We ran r²SCAN on one C atom captured by the N monovacancy in hexagonal NTa (space group P-6m2, no. 187) (C coordinated by 6 Ta) and found that its energy quantum of the softest of the three localised carbon vibrations with the host held fixed is 79 meV, its C LVM energy (middle of 3 modes, fixed host) is 79 meV and its energy of the highest of the three local vibrational modes of C in a frozen host lattice is 86 meV.
We ran r²SCAN on diffusion of interstitial carbon in cubic CoSi (space group P2_13, no. 198) (at the top of the highest barrier on the 3D diffusion pathway, 2 Co and 2 Si neighboring C) and found that its lower vibrational energy ħω of C perpendicular to the migration path (host atoms fixed) is 96 meV and its vibrational quantum of C for the higher of two modes orthogonal to the reaction coordinate (rigid host) is 104 meV.
We ran RPBE on C migration by the interstitial mechanism in Co (space group Fm-3m) (ferromagnetic, at the highest saddle for diffusion in three dimensions, C next to 6 Co) and found that its lower vibrational energy ħω of C perpendicular to the migration path (host atoms fixed) is 34 meV and its vibrational quantum of C for the higher of two modes orthogonal to the reaction coordinate (rigid host) is 120 meV.
When carbon in an interstitial position in orthorhombic SiTi (space group Pnma, no. 62) (additional low-energy C_i geometry, neighbours Ti ×4 and Si ×2, nearest pristine-lattice Ti site at 1.78 Å) is calculated with r²SCAN, the energy quantum of the softest of the three localised carbon vibrations with the host held fixed is 55 meV, the C LVM energy (middle of 3 modes, fixed host) is 59 meV and the energy of the highest of the three local vibrational modes of C in a frozen host lattice is 90 meV.
When one C atom captured by the Al monovacancy in cubic AlNi3 (space group Pm-3m, no. 221) (C coordinated by 6 Ni) is calculated with r²SCAN (remark: run without spin, though r2SCAN would give the crystal moments), the energy quantum of the softest of the three localised carbon vibrations with the host held fixed is 84 meV, the C LVM energy (middle of 3 modes, fixed host) is 85 meV and the energy of the highest of the three local vibrational modes of C in a frozen host lattice is 85 meV.
We ran r²SCAN on one C atom captured by the Zr monovacancy in cubic NZr (space group Fm-3m, no. 225) (1-fold N-coordinated C, matrix N moved away from the lattice positions) and found that its energy quantum of the softest of the three localised carbon vibrations with the host held fixed is 77 meV, its C LVM energy (middle of 3 modes, fixed host) is 77 meV and its energy of the highest of the three local vibrational modes of C in a frozen host lattice is 141 meV.